Computed values

Crystal; Case; Theory; Result
first TS in the Si-Ge bond-breaking reaction of HF2⁻(aq) with the SiGe model cluster Si(GeH3)(SiH3)(OH)-GeH3; "3 further explicit waters, etchant at 1 mol/L, associative path; at this point: Si-F forms and 2 H transfers"; ωB97M-V/SMD//B3LYP-D4; "Wiberg bond index of the Si–Ge bond to the leaving group 0.85; IAO charge on the central Si atom 0.71 e; IAO charge q(Ge) of the leaving atom 0.08 e; Wiberg index of the developing Si···F bond 0.17"
first intermediate species in the mechanism by which OH⁻ splits the Si–Ge linkage of Si(GeH3)(OH)2–GeH3 (a molecular cluster model of SiGe) in water; "6 further explicit waters, etchant at 1 mol/L, associative path; at this point: adduct"; ωB97M-V/SMD//B3LYP-D4; "Wiberg bond index of the Si–Ge bond to the leaving group 0.83; IAO charge on the central Si atom 1.30 e; IAO charge q(Ge) of the leaving atom 0.09 e"